Calculated properties

PBE predicts that SmSbTe in P4/nmm (+3% biaxial strain in the (110) plane, other dimensions held) has a density of states within about 0.2 eV of the Fermi energy of 2.522 states/eV per atom, a spin polarization ratio near the Fermi energy of 79.07 %, a maximum spin magnetic moment on a single atom of 5.353 μ_B, a strain energy E_s of 15.62 meV per atom and a mean in-plane stress σ_∥ (positive = tensile) of 2.633 GPa. PBEsol predicts that SrCaFeBiO6 in F-43m has a density of states within about 0.2 eV of the Fermi energy of 0.329 states/eV per atom, a spin polarization ratio near the Fermi energy of -82.16 % and a maximum spin magnetic moment on a single atom of 2.422 μ_B. AM05 predicts that TaCoIr in Imma has a density of states within about 0.2 eV of the Fermi energy of 1.282 states/eV per atom, a spin polarization ratio near the Fermi energy of -17.07 % and a maximum spin magnetic moment on a single atom of 0.618 μ_B. PBEsol predicts that MnFe2Co in Pmmm (uniaxial [100] strain of -2.25%) has a density of states within about 0.2 eV of the Fermi energy of 0.951 states/eV per atom, an average v_F of 2.548 10⁵ m/s, a spin polarization ratio near the Fermi energy of 52.65 %, a maximum spin magnetic moment on a single atom of 2.500 μ_B, a strain energy E_s of 3.470 meV per atom and a uniaxial stress (+ tensile, − compressive) of -4.663 GPa. LAK predicts that WGeSi in I4mm (+1.5% (100) biaxial strain) has a density of states within about 0.2 eV of the Fermi energy of 0.112 states/eV per atom. PBEsol predicts that BaMgSi in P4/nmm has a density of states within about 0.2 eV of the Fermi energy of 0.125 states/eV per atom, a modulus of rigidity (Hill average) of 25.14 GPa, a Young's modulus (Voigt–Reuss–Hill average) of 61.61 GPa, a C11 of 80.49 GPa, a C12 of 10.84 GPa and a C13 of 23.71 GPa. PBE gives MnPt3 in Pm-3m (in the MnCo3 lattice) a density of states within about 0.2 eV of the Fermi energy of 0.890 states/eV per atom, a spin polarization ratio near the Fermi energy of 23.74 % and a maximum spin magnetic moment on a single atom of 2.678 μ_B. Experiment gives unstrained MnPt3 (Cu3Au type, Pm-3m) an ordered moment of 3.6 μB (for Mn, 77 K, neutron diffraction and magnetization). revPBE+D3(BJ) predicts that CdSbTe3 in C2/m (remark: doubtful) has a density of states within about 0.2 eV of the Fermi energy of 0.127 states/eV per atom. LDA gives TiWCN in P3m1 (uniaxial [0001] strain of -3%) a density of states within about 0.2 eV of the Fermi energy of 0.507 states/eV per atom, an average v_F of 2.494 10⁵ m/s, a maximum spin magnetic moment on a single atom of 0.000 μ_B, a strain energy E_s of 23.98 meV per atom and a uniaxial stress (+ tensile, − compressive) of -26.91 GPa. PBEsol gives Ca2Pb3Sn3 in P-4m2 (+0.75% (001) biaxial strain) (remark: doubtful) a density of states within about 0.2 eV of the Fermi energy of 0.428 states/eV per atom. PBEsol gives KVOSe in Pmm2 a density of states within about 0.2 eV of the Fermi energy of 0.390 states/eV per atom, an average v_F of 2.634 10⁵ m/s, a spin polarization ratio near the Fermi energy of 98.67 % and a maximum spin magnetic moment on a single atom of 1.823 μ_B. PBE predicts that Sc2Ni2Sn in P4/mbm (uniaxial [001] strain of +0.75%) has a density of states within about 0.2 eV of the Fermi energy of 0.717 states/eV per atom, a strain energy E_s of 0.239 meV per atom and a uniaxial stress (+ tensile, − compressive) of 0.574 GPa. r²SCAN+rVV10 predicts that Ge2NbAsTe5 in P3m1 has a density of states within about 0.2 eV of the Fermi energy of 0.489 states/eV per atom. LDA gives Co2NiGaN in P4/mmm a density of states within about 0.2 eV of the Fermi energy of 0.751 states/eV per atom, a spin polarization ratio near the Fermi energy of -12.62 % and a maximum spin magnetic moment on a single atom of 0.574 μ_B. PBE predicts that RuNiCu in Fmm2 has a density of states within about 0.2 eV of the Fermi energy of 1.452 states/eV per atom and an average v_F of 2.565 10⁵ m/s. RPBE gives Pb2BiSbS6 in C2/m (remark: doubtful) a density of states within about 0.2 eV of the Fermi energy of 0.272 states/eV per atom. optB88-vdW predicts that WTiO4 in I-4m2 (at 10 gigapascals) has a density of states within about 0.2 eV of the Fermi energy of 0.260 states/eV per atom. PBE gives B2 IrAl in Pm-3m (at 2 gigapascals) (remark: doubtful) a density of states within about 0.2 eV of the Fermi energy of 0.247 states/eV per atom. PBEsol gives AgNiO2 in P-4m2 a density of states within about 0.2 eV of the Fermi energy of 0.674 states/eV per atom. PBEsol gives CoNiSi2 in Pmn2_1 (-1% (001) biaxial strain) a density of states within about 0.2 eV of the Fermi energy of 0.338 states/eV per atom, a strain energy E_s of 2.589 meV per atom and a mean in-plane stress σ_∥ (positive = tensile) of -3.549 GPa. LDA predicts that TiVO4 in I-4m2 (+4.5% shear, axes [110] and [001]) has a density of states within about 0.2 eV of the Fermi energy of 0.573 states/eV per atom, a spin polarization ratio near the Fermi energy of 86.29 %, a maximum spin magnetic moment on a single atom of 0.829 μ_B, a strain energy E_s of 3.399 meV per atom and a τ_shear of 2.241 GPa. PBEsol gives HfW in P4/mmm (in the TiW lattice) a density of states within about 0.2 eV of the Fermi energy of 0.858 states/eV per atom and an average v_F of 5.748 10⁵ m/s. AM05 gives ordered Ta0.5Nb0.5N in P3m1 a density of states within about 0.2 eV of the Fermi energy of 0.252 states/eV per atom and an average v_F of 3.294 10⁵ m/s. PBEsol predicts that BaCaNb2O6 in P4/mmm (+1.5% equibiaxial strain in (110), other strain components zero) has a density of states within about 0.2 eV of the Fermi energy of 0.258 states/eV per atom, a strain energy E_s of 6.914 meV per atom and a mean in-plane stress σ_∥ (positive = tensile) of 5.878 GPa. PBE gives WCrGe2Si2 in Amm2 (+3% biaxial strain in the (001) plane) (remark: doubtful) a density of states within about 0.2 eV of the Fermi energy of 0.182 states/eV per atom. PBE predicts that CoNi6Cu in P4/mmm (uniaxial [001] strain of +0.8%) has a density of states within about 0.2 eV of the Fermi energy of 1.151 states/eV per atom, a spin polarization ratio near the Fermi energy of -70.86 % and a maximum spin magnetic moment on a single atom of 1.774 μ_B. LDA gives CoTiCu2 in Pmmm (on the lattice of CoNiCu2) a density of states within about 0.2 eV of the Fermi energy of 0.699 states/eV per atom, an average v_F of 2.987 10⁵ m/s and a maximum spin magnetic moment on a single atom of 0.000 μ_B. PBE gives Co3Pt2Pd2 in I4/mmm a density of states within about 0.2 eV of the Fermi energy of 1.175 states/eV per atom, a spin polarization ratio near the Fermi energy of -45.66 % and a maximum spin magnetic moment on a single atom of 1.875 μ_B. r²SCAN+rVV10 predicts that Ag2NiSn in Fm-3m (at 6 gigapascals) has a density of states within about 0.2 eV of the Fermi energy of 0.439 states/eV per atom and an average v_F of 7.484 10⁵ m/s. RPBE gives TaIrO4 in Cmmm a density of states within about 0.2 eV of the Fermi energy of 0.241 states/eV per atom. rSCAN predicts that Ni4GeSi in P-6m2 has a density of states within about 0.2 eV of the Fermi energy of 0.566 states/eV per atom. r2SCAN predicts that δ′-NbN in P63/mmc has a density of states within about 0.2 eV of the Fermi energy of 0.181 states/eV per atom.